Calculated properties

orthorhombic Al4 La1 Ni1 (Pmma, #51)
functional: r²SCAN
mean Bader basin volume (La): 23.4 Å³
mean Bader basin volume (Ni): 28.5 Å³
mean Bader basin volume (Al): 14.5 Å³

Zr6TaRh5 (Immm)
functional: r²SCAN
states at the Fermi level per eV per atom of its element (Zr 4d): 0.66
states at the Fermi level per eV per atom of its element (Ta 5d): 0.73
states at the Fermi level per eV per atom of its element (Rh 4d): 0.66

cubic Al1 Ti2 V1 (Fm3̄m, #225)
functional: r²SCAN
nearest neighbours (Ti–Al): 2.75 Å
nearest neighbours (Ti–V): 2.75 Å

NaSm3GeS7 (P63)
functional: r²SCAN
mean Bader charge (Na): 0.82 e
mean Bader charge (Sm): 1.98 e
mean Bader charge (Ge): 1.44 e
mean Bader charge (S): -1.17 e